First-principles data

C_i near SiO2/4H-SiC on the polar (0001) and (0001̄) faces (model 3), 4.9 Å into the amorphous SiO2 from interface 1, the Si face, (0001), of 4H-SiC against SiO2, bonded to 1 O + 1 Si at charge +2, bonded to 1 O + 2 Si at charge -1 | HISS (remark: one site in one model; a metastable level in HSE06; includes a wider rearrangement of the stack; the same calculation in HSE06 missed its lab check) | (+1/0) charge transition level above the VBM of 4H-SiC 0.57 eV